First-principles data

Formula; Symmetry; System; Functional; Remark; Result
ordered Hf0.5Zr0.5Ta2; No. 216; -; TASK; -; density of states within about 0.4 eV of the Fermi level 1.830 states/eV per atom
Te3 Ti2; No. 148; As(Te), 1 out of 18; GGA-PBEsol; -; density of states within about 0.4 eV of the Fermi level 0.692 states/eV per atom
In1 Sc1; No. 123; -; vdW-DF-cx; -; density of states within about 0.4 eV of the Fermi level 0.875 states/eV per atom
Al3 Rh2; No. 164; -; r²SCAN; -; density of states within about 0.4 eV of the Fermi level 0.477 states/eV per atom
Au1 Co1 Ir2 La6; No. 146; Pd(Au), 1 out of 4; r²SCAN; -; density of states within about 0.4 eV of the Fermi level 0.743 states/eV per atom
Ba4 Cu1 Pd3; No. 25; Au(Pd) (site 1 of 3), 1 out of 12; r²SCAN; -; density of states within about 0.4 eV of the Fermi level 0.486 states/eV per atom
B2 Mo3; No. 127; -; vdW-DF3-opt1; -; density of states within about 0.4 eV of the Fermi level 0.532 states/eV per atom
Sc3Ir3Ge2Si; P31m; Cu substituting for Ir, 1 in 9; GGA-PBEsol; -; density of states within about 0.4 eV of the Fermi level 0.386 states/eV per atom
Ga1 Pd1 Ru1 Zr1; No. 119; -; HSE06; -; density of states within about 0.4 eV of the Fermi level 0.244 states/eV per atom
La2ZnO2; I4/mmm; -; r²SCAN; -; density of states within about 0.4 eV of the Fermi level 0.508 states/eV per atom
B1 Cr1 Zr1; No. 129; neutral V(Zr), calculated in a cell of 24 atoms; LAK; -; "density of states within about 0.4 eV of the Fermi level 0.594 states/eV per atom; largest spin moment on one atom 0.000 μB"
Co1 Nb2 Ni3; No. 194; -; r²SCAN; -; "density of states within about 0.4 eV of the Fermi level 1.226 states/eV per atom; spin polarisation near the Fermi level -0.45 %; largest spin moment on one atom 1.581 μB"
As2 Ir2 Sr1; No. 139; Sn(As), 1 out of 10; BEEF-vdW; -; density of states within about 0.4 eV of the Fermi level 0.450 states/eV per atom
Pd2 Sr1 Zn1; No. 12; neutral V(Pd), calculated in a cell of 36 atoms; GGA-PBEsol; -; density of states within about 0.4 eV of the Fermi level 0.352 states/eV per atom
L12 CoPt3; -; Zr(Pt), 1 out of 24; HISS; -; "density of states within about 0.4 eV of the Fermi level 0.411 states/eV per atom; spin polarisation near the Fermi level -2.90 %; net spin moment of the cell 25.03 μB; largest spin moment on one atom 2.532 μB"
ordered Nb0.75Ta0.25W1.5Mo0.5; No. 71; -; HISS; -; "density of states within about 0.4 eV of the Fermi level 0.408 states/eV per atom; energy of mixing from NbW2Mo and NbW2Ta in the Immm structure -3.078 meV/atom"
In3 Pd2; No. 164; Cd(In) (6-fold site), 1 out of 18; MS-PBEl; -; density of states within about 0.4 eV of the Fermi level 0.275 states/eV per atom
Au1 Mg2 Zn3; No. 166; Pb(Mg), 25% Pb doping; OFR2; -; density of states within about 0.4 eV of the Fermi level 0.296 states/eV per atom
1T-VSe2; No. 164; Te(Se), 1 out of 18; TM; doubtful; "density of states within about 0.4 eV of the Fermi level 0.627 states/eV per atom; spin polarisation near the Fermi level 14.98 %; net spin moment of the cell 3.797 μB; largest spin moment on one atom 1.145 μB"
C8 Hf1 Ta7; No. 10; -; r²SCAN; -; density of states within about 0.4 eV of the Fermi level 0.287 states/eV per atom
2H-NbS2; P63/mmc; Ir substituting for Nb, 1 in 8; LDA; doubtful: the cells may differ in a second way, such as a distortion that only some of them made, so their differences needn't come from the stated change; density of states within about 0.4 eV of the Fermi level 0.404 states/eV per atom
BaPt2Ga2; I4/mmm; La substituting for Ba, 1 in 5; r²SCAN; -; density of states within about 0.4 eV of the Fermi level 0.542 states/eV per atom
Al4 Hf1 Ni2 Zn1; No. 139; -; HSEsol; -; density of states within about 0.4 eV of the Fermi level 0.291 states/eV per atom
AuCu3-type ScGa3; -; Cd(Ga), 1 out of 24; r²SCAN; -; density of states within about 0.4 eV of the Fermi level 0.318 states/eV per atom
Mo1 Ta7; No. 166; neutral V(Ta) (next to 3 Mo and 11 Ta), calculated in a cell of 32 atoms; GGA-PBEsol; -; density of states within about 0.4 eV of the Fermi level 1.162 states/eV per atom
1T-VS2; -; Pb(V), 1 out of 9; BEEF-vdW; -; "density of states within about 0.4 eV of the Fermi level 0.557 states/eV per atom; spin polarisation near the Fermi level 47.45 %; net spin moment of the cell 7.598 μB; largest spin moment on one atom 1.332 μB"
Co11 Cu3; No. 187; -; GGA-PBEsol; -; "density of states within about 0.4 eV of the Fermi level 0.969 states/eV per atom; spin polarisation near the Fermi level -47.28 %; largest spin moment on one atom 1.620 μB"
Ba2 O6 Sc1 Ti1; No. 225; neutral V(Ba), calculated in a cell of 30 atoms; r²SCAN; -; "density of states within about 0.4 eV of the Fermi level 0.498 states/eV per atom; spin polarisation near the Fermi level -80.67 %; net spin moment of the cell 5 μB; largest spin moment on one atom 0.369 μB"
L12 AuCu3; Pm-3m; Pt substituting for Cu, 1 in 24; r2SCAN+SOC; -; density of states within about 0.4 eV of the Fermi level 0.286 states/eV per atom
Ca6 Ga1 Mg1; No. 12; Al(Ga), 1 out of 4; HSE12s; -; density of states within about 0.4 eV of the Fermi level 0.675 states/eV per atom
HfTaNb2S8; -; Te substituting for S (next to 2 Nb and 1 Ta) in a sheet, 1 in 24; HSE06; -; density of states within about 0.4 eV of the Fermi level 0.287 states/eV per atom
Ti4CoPt3Si4; Pm; neutral Ti-on-Pt antisite (site 3 of 3), 24-atom cell; GGA-PBEsol; -; density of states within about 0.4 eV of the Fermi level 0.641 states/eV per atom